DFT results

crystal & symmetry & case & functional & remark & result \\
\hline
Ca-Ni-Al compound CaNi$_9$Al$_9$ & No. 160 & He$_{i}$ & DFT-r2SCAN & - & net cell magnetic moment change ΔM for one added He atom 0.00 Bohr magnetons \\
calcium pyrotantalate (Ca$_2$Ta$_2$O$_7$) & No. 227 & (110) surface & r²SCAN+rVV10 & may be polar & γ$_{surf}$ 1.9 J m⁻² \\
Ti2WOs3 & P-3m1 & interstitial H & DFT-r2SCAN & - & binding energy of an extra hydrogen atom to the host lattice 0.01 eV; V(host + one H atom) − V(host) 5.1 Å3; net cell magnetic moment change ΔM for one added H atom 0.00 Bohr magnetons \\
strontium calcium orthosilicate (SrCaSiO$_4$) & No. 14 & (10-3) surface & r²SCAN+rVV10 & - & γ$_{surf}$ 1.1 J m⁻² \\
AcBa$_{13}$LaO$_{42}$Sn$_{13}$ & No. 1 & - & B3LYP & - & E$_f$ -2.4 eV atom⁻¹ \\
Nb5WOs2 & R-3m & interstitial O & DFT-r2SCAN & - & binding energy of an extra oxygen atom to the host lattice 1.41 eV; V(host + one O atom) − V(host) 8.3 Å3; net cell magnetic moment change ΔM for one added O atom 0.00 Bohr magnetons \\
Ba-La-Pd-Pt compound BaLa$_2$PdPt$_2$ & No. 11 & - & r²SCAN+rVV10 & - & total magnetic moment per atom 0.0 μ_B/atom \\
Mg2Zr3N5 & C2/m & - & DFT-r2SCAN & - & modulus of rigidity 157 GPa; elastic modulus (E) 379 GPa \\
As$_3$Ba$_3$SeTa & No. 160 & - & r²SCAN+rVV10 & - & E$_f$ -1.2 eV atom⁻¹ \\
Mg-Pd compound MgPd$_4$ & No. 198 & - & DFT-r2SCAN & - & total magnetic moment per atom 0.0 μ_B/atom \\
Ta2CSeS & P63mc & - & r²SCAN+rVV10 & - & incompressibility 81 GPa \\
NiV$_3$O$_6$ (nickel vanadium oxide) & No. 146 & (10-14) surface & DFT-r2SCAN & - & γ$_{surf}$ 1.2 J m⁻² \\
Li-Ru-Zn-Al compound LiRu$_{16}$Zn$_2$Al & No. 12 & (001) surface, slab: large & DFT-r2SCAN & - & DFT-r2SCAN adsorption energy of atomic oxygen -0.89 eV \\
AlC$_2$KO$_2$Zr$_4$ & No. 194 & - & DFT-r2SCAN & - & volume per atom 15 Å^3/atom \\
SrPtSi (strontium platinum silicide) & No. 198 & - & DFT-r2SCAN & - & calculated density 7.48 g/cm³; E$_{compound}$ − E$_{competing}$ phases -153 meV per atom; cohesive energy E$_c$ 5.14 eV atom⁻¹; DOS at E$_F$ 0.17 per eV per atom \\
Na4W5S20 & P1 & - & DFT-HSE06 & - & theoretical E$_g$ 1.9 eV \\